Simulation summary

At the HSE06 + SOC level, AlScCO (R-3m) shows a undoped Seebeck coefficient with scattering by density of states (600 K) of 134 μV/K and a undoped Seebeck coefficient with scattering by density of states (900 K) of 138 μV/K.
According to r2SCAN + SOC, In2Pt3 (P6_3/mmc) (remark: The undoped crystal's own electrons and holes change the coefficient by 10 μV/K or more up to 10²¹ per cm³ at 300 K, up to 10²¹ at 600 K and up to 10²¹ at 900 K, and the second set's often at heavier doping and lower temperature too. Those values, of which some even have their sign reversed, hang on the overlap, and on giving electrons and holes the same relaxation time) has a undoped Seebeck coefficient with scattering by density of states (300 K) of -3 μV/K, a undoped Seebeck coefficient with scattering by density of states (600 K) of -10 μV/K and a undoped Seebeck coefficient with scattering by density of states (900 K) of -20 μV/K.
According to r2SCAN + SOC, ZnCu2Sr2O2Se2 (I4/mmm) (remark: The undoped crystal's own electrons and holes change the coefficient by 10 μV/K or more up to 10¹⁸ per cm³ at 900 K, and the second set's often at heavier doping and lower temperature too. Those values hang on the gap, and on giving electrons and holes the same relaxation time. r2SCAN usually makes a gap too narrow. HSE06 gives these bands a gap of 1.86 eV) has a undoped Seebeck coefficient with scattering by density of states (600 K) of -911 μV/K and a undoped Seebeck coefficient with scattering by density of states (900 K) of -601 μV/K.
At the HSE06 + SOC level, Th3P4 (I-43d) shows a undoped Seebeck coefficient with scattering by density of states (300 K) of -833 μV/K, a undoped Seebeck coefficient with scattering by density of states (600 K) of -455 μV/K and a undoped Seebeck coefficient with scattering by density of states (900 K) of -312 μV/K.